m-HfO$_{2}$, carbon incorporated on the oxygen sublattice complexed with magnesium incorporated on the hafnium sublattice, charge -1, spin 1/2, on the O site with 3 Hf at a mean 2.08 Å, about C1 symmetry, nucleus: Hf with 6 O at 2.08 to 2.31 Å and 1 C at 2.21 Å, 2.21 Å from the atom with the most spin
functional: r2SCAN on HSE06 geometries
remark: this charge is never the stable one; the isotropic part lacks core polarization
isotropic ¹⁷⁷Hf hyperfine coupling a: 6.90 MHz
axial ¹⁷⁷Hf hyperfine coupling b (A∥ = a + 2b): 1.47 MHz

ordered Hf$_{0.5}$Zr$_{0.5}$O$_{2}$ in Pc, titanium incorporated on the hafnium sublattice complexed with a hydrogen interstitial defect, polar orthorhombic phase, Hf and Zr in alternate (001) planes, charge -3, spin 1, about C1 symmetry, nucleus: Hf with 7 O at 2.04 to 2.28 Å, 3.53 Å from the atom with the most spin
functional: PBEsol on HSE06 geometries
remark: hardly checked against measurements for such a metal; the isotropic part lacks core polarization
isotropic ¹⁷⁷Hf hyperfine coupling a: 2.38 MHz
axial ¹⁷⁷Hf hyperfine coupling b (A∥ = a + 2b): 0.16 MHz